crystal & symmetry & system & functional & result \\
\hline
KNaZn3O4 & Cm & +0.75% biaxial strain in the (001) plane & r²SCAN & ΔE vs. the undeformed cell 0.511 meV per atom; mean in-plane stress σ$_{∥}$ (positive = tensile) 0.709 GPa \\
FeCo$_{2}$Sn & P4/mmm & +0.8% biaxial strain in the (001) plane & MACE-MPA-0 (machine-learned potential) & ΔE vs. the undeformed cell 0.818 meV per atom; mean in-plane stress σ$_{∥}$ (positive = tensile) 1.246 GPa \\
ordered Sn$_{0.5}$Ge$_{2.5}$Pb & Pmm2 & -1.5% uniaxial strain along [001] & MACE-MPA-0 (machine-learned potential) & ΔE vs. the undeformed cell 0.553 meV per atom; uniaxial normal stress (compression negative) -0.399 GPa \\
Mg$_{6}$Rh$_{2}$Pt & P-3m1 & -2% biaxial strain in the (0001) plane & PET-OMAD-S (machine-learned potential) & ΔE vs. the undeformed cell 8.476 meV per atom; mean in-plane stress σ$_{∥}$ (positive = tensile) -4.228 GPa \\
CdHgZn$_{2}$Te$_{4}$ & Pm & +2.4% biaxial strain in the (001) plane & Stillinger-Weber (force field) & ΔE vs. the undeformed cell 8.473 meV per atom; mean in-plane stress σ$_{∥}$ (positive = tensile) 1.793 GPa \\
MoP & P-6m2 & +3.6% shear strain between [11-20] and [0001] & PET-MAD-S 1.6 (machine-learned potential) & ΔE vs. the undeformed cell 8.943 meV per atom; shear stress τ 5.517 GPa \\
Rh5Ge & C2/m & +1.5% biaxial strain in the (001) plane & MACE-MPA-0 (machine-learned potential) & ΔE vs. the undeformed cell 8.134 meV per atom; mean in-plane stress σ$_{∥}$ (positive = tensile) 5.890 GPa \\
W & Fd-3m & +2.25% biaxial strain in the (001) plane, other dimensions held & GFN1-xTB (tight binding) & ΔE vs. the undeformed cell 29.70 meV per atom; mean in-plane stress σ$_{∥}$ (positive = tensile) 10.38 GPa \\
tetragonal silver indium selenide & - & +0.5% biaxial strain in the (110) plane & LDA & ΔE vs. the undeformed cell 0.319 meV per atom; mean in-plane stress σ$_{∥}$ (positive = tensile) 0.376 GPa \\
Mg$_{2}$ZrTiO$_{6}$ & R3 & +3% biaxial strain in the (11-20) plane, other dimensions held & SevenNet-0 (machine-learned potential) & ΔE vs. the undeformed cell 20.74 meV per atom; mean in-plane stress σ$_{∥}$ (positive = tensile) 9.154 GPa \\
1T-platinum ditelluride & - & +2% biaxial strain in the (0001) plane, other dimensions held & PET-OMat-S (machine-learned potential) & ΔE vs. the undeformed cell 11.67 meV per atom; mean in-plane stress σ$_{∥}$ (positive = tensile) 3.445 GPa \\
CuAgHgSnTe$_{4}$ & I-4 & +0.75% biaxial strain in the (001) plane & BEEF-vdW & ΔE vs. the undeformed cell 0.651 meV per atom; mean in-plane stress σ$_{∥}$ (positive = tensile) 0.429 GPa \\
MgPdAu$_{6}$ & I4/mmm & -2.4% biaxial strain in the (001) plane & PET-OMat-S (machine-learned potential) & ΔE vs. the undeformed cell 6.490 meV per atom; mean in-plane stress σ$_{∥}$ (positive = tensile) -2.744 GPa \\
Mo$_{5}$Cr & C2/m & +1% uniaxial strain along [010] & MACE-MPA-0 (machine-learned potential) & ΔE vs. the undeformed cell 1.816 meV per atom; uniaxial normal stress (compression negative) 3.849 GPa \\
In$_{6}$AsP$_{5}$ & P31m & +1.5% shear strain between [11-20] and [1-100] & r²SCAN & ΔE vs. the undeformed cell 0.605 meV per atom; shear stress τ 0.498 GPa \\
Y$_{4}$Zn$_{3}$In & R-3m & -1% biaxial strain in the (11-20) plane & SevenNet-l3i5 (machine-learned potential) & ΔE vs. the undeformed cell 1.423 meV per atom; mean in-plane stress σ$_{∥}$ (positive = tensile) -0.964 GPa \\
Cd3Hg2S3Te2 & I-4m2 & +2.4% uniaxial strain along [001] & Stillinger-Weber (force field) & ΔE vs. the undeformed cell 2.486 meV per atom; uniaxial normal stress (compression negative) 1.185 GPa \\
EuFCl & P4/nmm & +2% uniaxial strain along [001] & MACE-MPA-0 (machine-learned potential) & ΔE vs. the undeformed cell 1.151 meV per atom; uniaxial normal stress (compression negative) 0.860 GPa \\
In2Al2P3Sb & R3m & -3% biaxial strain in the (11-20) plane & MACE-MPA-0 (machine-learned potential) & ΔE vs. the undeformed cell 17.22 meV per atom; mean in-plane stress σ$_{∥}$ (positive = tensile) -3.661 GPa \\
CoPtCu5 & Cm & +2% biaxial strain in the (001) plane & EAM (force field) & ΔE vs. the undeformed cell 7.079 meV per atom; mean in-plane stress σ$_{∥}$ (positive = tensile) 4.591 GPa \\
Y$_{2}$AuPd$_{3}$ & P4mm & +1.5% uniaxial strain along [100], other dimensions held & PET-OMat-S (machine-learned potential) & ΔE vs. the undeformed cell 1.474 meV per atom; uniaxial normal stress (compression negative) 1.569 GPa \\
Ag2PdO2 & Immm & +2% biaxial strain in the (010) plane & LDA & ΔE vs. the undeformed cell 5.812 meV per atom; mean in-plane stress σ$_{∥}$ (positive = tensile) 3.452 GPa \\
AuCl$_{3}$ (gold(III) chloride) & P2$_{1}$/c & +3% biaxial strain in the (001) plane, other dimensions held & rev-vdW-DF2 & ΔE vs. the undeformed cell 2.060 meV per atom; mean in-plane stress σ$_{∥}$ (positive = tensile) 0.637 GPa \\
Fe$_{5}$Pt$_{4}$Ni & Pmmm & +2.4% biaxial strain in the (001) plane & MACE-MPA-0 (machine-learned potential) & ΔE vs. the undeformed cell 16.32 meV per atom; mean in-plane stress σ$_{∥}$ (positive = tensile) 8.013 GPa \\